Crystal & Case & Functional & Remark & Core-level Ta 4f7/2 binding-energy shift (relative to the substrate's own line) [eV] \\
\hline
clean, distorted cubic TaN(100) surface & surface Ta atom (bonded to 5 N, and to C of the adsorbate; 0.5 Å below the adsorbate-free surface's top heavy atom; one of 4 alike) beside intact adsorbed MgCp2, coverage 0.65 per nm² & RPBE ΔSCF on r2SCAN+rVV10 geometries & its lab check passed, but had no case like this; the thin slab distorts; the surface is metastable, as it has a lower form; partly dissociated, with a bond stretched by over 18%; the slab is probably too thin, so it may be 0.4 eV off & -0.33 \\